{"formula": "In2GaAlAs3P", "sg": "Cm, #8", "xc": "PBEsol", "hole mass (harmonic mean over directions) [m_e]": 0.093}
{"formula": "BiSeS", "sg": "C2/m, #12", "xc": "vdW-DF-C09", "hole mass (harmonic mean over directions) [m_e]": 0.517}
{"formula": "LiBiTeO6", "sg": "Imma, #74", "case": "(001) in-plane biaxial strain of +1%", "xc": "r2SCAN", "hole mass (harmonic mean over directions) [m_e]": 2.974, "energy relative to the unstrained cell [meV/atom]": 1.825, "mean in-plane stress, positive in tension [GPa]": 1.870}
{"formula": "BiCl", "sg": "C2/m, #12", "xc": "r2SCAN+rVV10", "hole mass (harmonic mean over directions) [m_e]": 0.319}
{"formula": "HfGeSiN4", "sg": "I212121, #24", "xc": "PBEsol", "hole mass (harmonic mean over directions) [m_e]": 1.051}
{"formula": "MgGeNP", "sg": "P3m1, #156", "xc": "LAK", "hole mass (harmonic mean over directions) [m_e]": 0.397}
{"formula": "ScPdSb", "sg": "F-43m, #216", "case": "in the ScNiSb lattice", "xc": "LDA", "hole mass (harmonic mean over directions) [m_e]": 0.358, "shear modulus (Hill average) [GPa]": 69.64, "Young's modulus (Hill average) [GPa]": 188.1, "elastic constant C11 [GPa]": 287.9, "elastic constant C12 [GPa]": 170.7}
{"formula": "ZrSn2GeO8", "sg": "Cmm2, #35", "xc": "r2SCAN", "hole mass (harmonic mean over directions) [m_e]": 1.635}
{"formula": "LaAlO3", "sg": "Imma", "case": "-3% biaxial strain in the (001) plane, other dimensions held", "xc": "PBE+D3", "hole mass (harmonic mean over directions) [m_e]": 0.971}
{"formula": "WMo3Se8", "sg": "Imm2", "xc": "LDA", "hole mass (harmonic mean over directions) [m_e]": 0.946}
{"formula": "CdSnO3", "sg": "R32, #155", "case": "(0001) in-plane biaxial strain of +3%", "xc": "r2SCAN", "remark": "doubtful", "hole mass (harmonic mean over directions) [m_e]": 1.526}
{"formula": "Sc4InN5", "sg": "R-3m", "xc": "LDA", "hole mass (harmonic mean over directions) [m_e]": 0.388}
{"formula": "Ba2ZrTiO6", "sg": "I4/mmm, #139", "case": "in the Ba2ZrPbO6 lattice", "xc": "PBEsol", "remark": "doubtful", "hole mass (harmonic mean over directions) [m_e]": 1.296}
{"formula": "K2CO3", "sg": "P63/mmc, #194", "xc": "PBE", "remark": "doubtful", "hole mass (harmonic mean over directions) [m_e]": 3.256}
{"formula": "HfSiC2", "sg": "P63mc", "xc": "PBE", "hole mass (harmonic mean over directions) [m_e]": 1.207}
{"formula": "GaAlBN3", "sg": "P3m1, #156", "xc": "rSCAN", "hole mass (harmonic mean over directions) [m_e]": 0.654}
{"formula": "W3MoSSe7", "sg": "P3m1, #156", "case": "(0001) in-plane biaxial strain of -1%", "xc": "r2SCAN+rVV10", "hole mass (harmonic mean over directions) [m_e]": 1.045}
{"formula": "LuScTa2O8", "sg": "P2, #3", "xc": "rSCAN", "hole mass (harmonic mean over directions) [m_e]": 2.193}
{"formula": "Y2Al3BN6", "sg": "Cm, #8", "xc": "r2SCAN", "remark": "doubtful", "hole mass (harmonic mean over directions) [m_e]": 3.379}
{"formula": "Pb3Zn2SeTe4", "sg": "C2/m", "xc": "PBE", "hole mass (harmonic mean over directions) [m_e]": 0.367}
{"formula": "WMo3S8", "sg": "P-6m2, #187", "xc": "TASK", "hole mass (harmonic mean over directions) [m_e]": 0.733}
{"formula": "VSiO4", "sg": "I41md", "xc": "PBEsol", "remark": "doubtful", "hole mass (harmonic mean over directions) [m_e]": 6.831}
{"formula": "HfPtS4", "sg": "P2/m, #10", "xc": "rev-vdW-DF2", "remark": "doubtful", "hole mass (harmonic mean over directions) [m_e]": 0.606}
{"formula": "cubic GeTiO3", "xc": "LDA", "remark": "doubtful", "hole mass (harmonic mean over directions) [m_e]": 1.414}
{"formula": "TlKPb2I6", "sg": "P4/mmm, #123", "xc": "PBE", "hole mass (harmonic mean over directions) [m_e]": 0.107}
{"formula": "Y3BiO4Se2", "sg": "Amm2, #38", "case": "(010) in-plane biaxial strain of -1%", "xc": "revPBE", "hole mass (harmonic mean over directions) [m_e]": 0.632}
{"formula": "Rb2LiSbI6", "sg": "Fm-3m, #225", "xc": "PBEsol", "hole mass (harmonic mean over directions) [m_e]": 0.773}
{"formula": "Ga2S2Te", "sg": "I41md, #109", "xc": "PBEsol", "remark": "doubtful", "hole mass (harmonic mean over directions) [m_e]": 0.489}
{"formula": "Sn3Si3N8", "sg": "Pm, #6", "case": "(010) in-plane biaxial strain of +1.2%", "xc": "revTPSS", "remark": "doubtful", "hole mass (harmonic mean over directions) [m_e]": 1.898}
{"formula": "YScAl2N4", "sg": "C2/m, #12", "xc": "r2SCAN", "hole mass (harmonic mean over directions) [m_e]": 0.476}
{"formula": "AuSe2NbO7", "sg": "Cmcm, #63", "xc": "r2SCAN+D3(BJ)", "hole mass (harmonic mean over directions) [m_e]": 2.426}
{"formula": "MgZnGa4O8", "sg": "F-43m", "case": "+1.2% biaxial strain in the (110) plane", "xc": "PBE", "hole mass (harmonic mean over directions) [m_e]": 2.198, "energy relative to the unstrained cell [meV/atom]": 2.840, "mean in-plane stress, positive in tension [GPa]": 3.705}